Calculated properties

Within BEEF-vdW, the Ba-Na-Cd-In compound Ba₆Na₂CdIn₃ in Immm, No. 71 (remark: doubtful: it includes the strain energy of another functional's geometry) is found to have a mixing energy relative to Ba₂CdIn and Ba₂NaIn in the Fm-3m structure of -5.343 meV atom⁻¹.